Computed values

Q: What does r2SCAN give for PdPtIn in P21/m?
A: The modulus of the indium nuclear quadrupole coupling e²Qq/h is 76.0 MHz and the In NQR frequency ν_NQR (highest line) is 12.5 MHz.

Q: What does r2SCAN give for Ga3Ir4ScLa2 in P-4m2?
A: The d_NN(Ir–Ga) is 2.48 angstrom, the d_NN(Sc–Ir) is 2.64 angstrom and the d_NN(La–Ga) is 3.24 angstrom.

Q: What does r2SCAN+U give for BaLaMnO4 in Pnma?
A: The average volume per atom is 14.7 Å³/atom.

Task: estimate the r2SCAN+rVV10 result for KCdPuBr6 in P-31c.
Answer: d_NN(Cd–Br) 2.78 angstrom, d_NN(Pu–Br) 2.88 angstrom and d_NN(K–Br) 3.23 angstrom

Q: What does r2SCAN+rVV10 give for MnLiNaTe2 in P3m1?
A: The total magnetic moment per atom is 0.00 μ_B/atom.

Task: estimate the r2SCAN+rVV10 result for NbTi2Te6 in C2/m.
Answer: d_NN(Ti–Te) 2.76 angstrom and d_NN(Nb–Te) 2.80 angstrom

Q: What does r2SCAN+U+rVV10 give for FeTeBr7 in P1?
A: The elastic stiffness C45 is 0.1 GPa, the elastic stiffness C46 is -0.3 GPa and the elastic stiffness C56 is -0.1 GPa.

Task: estimate the r2SCAN result for Cu4BiBa2O8 in Cmmm (remark: metallic, and in good metals electrons carry most of the heat).
Answer: Pugh's ductility index (B/G) 2.48, speed of sound (longitudinal) 5.09 km s⁻¹, shear-wave speed c_s 2.61 km s⁻¹, average speed of sound 2.92 km s⁻¹, T_D 362 K and minimum lattice thermal conductivity 1.0 W/m·K

Task: estimate the r2SCAN shifted to the HSE06 gap result for K(HF)(H2PO4) in P21/c.
Answer: lowest photon energy with direct absorption coefficient α_dir ≥ 1 μm⁻¹ 8.83 eV, calculated energy difference ΔE (absorption onset minus band gap) 1.04 eV, lowest photon energy with direct absorption coefficient α_dir ≥ 10 μm⁻¹ 9.44 eV, α_direct at λ = 589 nm 0.00 per μm and theoretical maximum power conversion efficiency of a 0.5 μm thick solar cell from direct absorption 0.0 %

Task: estimate the r2SCAN result for Cr4GaZnSe8 in F-43m.
Answer: logarithmic volume derivative of the magnetic moment 0.46 and bulk modulus (K) 69.4 GPa

Task: estimate the r2SCAN+rVV10 result for TcI2Cl2 in Immm.
Answer: E above hull 11 meV atom⁻¹, cohesive energy per atom 3.05 eV/atom, density 5.01 g/cc and energy of formation including the spin-orbit interaction -0.614 eV/atom

Q: What does r2SCAN+U give for CoZnHgF6 in P-31c?
A: The d_NN(Zn–F) is 2.03 angstrom, the d_NN(Co–F) is 2.04 angstrom and the d_NN(Hg–F) is 2.32 angstrom.

Q: What does r2SCAN+rVV10 give for Bi2YTl3Se6 in C2/m?
A: The VB1–VB2 splitting is 0.74 eV.

Task: estimate the r2SCAN result for In4Y3La4 in Immm.
Answer: unscreened intraband plasma energy 2.72 eV, minimum Drude plasma frequency over polarization directions 1.44 eV, lowest-energy plasmon 11.55 eV, LSPR quality factor −ε′/ε″ (λ = 633 nm) 0.16, solar absorptivity of the opaque material 41 % and visible light transmittance of a 10 nm film 26 %

Task: estimate the r2SCAN result for Sn3AlAg4Sr2 in P-4m2.
Answer: ρ × λ (worst axis) 20.8 ×10⁻¹⁶ Ω m²

Q: What does r2SCAN give for Pt6CuGa2 in P42/mnm?
A: The average Bader volume per Pt atom is 16.9 Å^3, the average Bader volume per Cu atom is 9.7 Å^3 and the average Bader volume per Ga atom is 10.1 Å^3.

Task: estimate the r2SCAN result for Ba2SrAl2Ge2 in Immm.
Answer: mean imaginary part of the interband dielectric function from 800 to 2500 nm 10

Q: What does r2SCAN give for Co3Ti2Ge in P63/mmc?
A: The average volume per atom is 12.5 Å³/atom.

Q: What does r2SCAN give for MoLi4O5 in P-1?
A: The electron mass 10° off the [111] direction is 2.4 mₑ, the m_e* (14° from [100]) is 3.9 mₑ and the conduction-band effective mass at 18° to the b direction is 6.2 mₑ.

Task: estimate the r2SCAN result for In4CuRh3 in I4/mmm.
Answer: calculated E_g 0.00 eV

Q: What does r2SCAN+rVV10 give for AuTeSe in P3m1?
A: The ⟨q_Bader⟩(Au) is -0.11 e, the ⟨q_Bader⟩(Te) is 0.36 e and the ⟨q_Bader⟩(Se) is -0.26 e.

Task: estimate the r2SCAN+rVV10 result for ThRb2Br4Cl2 in C2/m.
Answer: VB1–VB2 splitting 0.09 eV

Q: What does r2SCAN+rVV10 give for C12H12CaN2O8 in P21/c?
A: The C 2p PDOS per atom integrated over occupied states is 2.7, the mean energy of the filled carbon 2p states measured from the valence band edge is -5.13 eV, the O 2p PDOS per atom integrated over occupied states is 4.8, the mean energy of the filled oxygen 2p states measured from the valence band edge is -2.99 eV, the N 2p PDOS per atom integrated over occupied states is 2.6 and the mean energy of the filled nitrogen 2p states measured from the valence band edge is -7.00 eV.

Task: estimate the r2SCAN+rVV10 result for ZrPu2Cs3Se6 in C2/m.
Answer: plutonium 6d density of states at the Fermi energy per eV per plutonium atom 0.22, plutonium 5f density of states at the Fermi energy per eV per plutonium atom 1.97, zirconium 4d density of states at the Fermi energy per eV per zirconium atom 1.24 and selenium 4p density of states at the Fermi energy per eV per selenium atom 0.041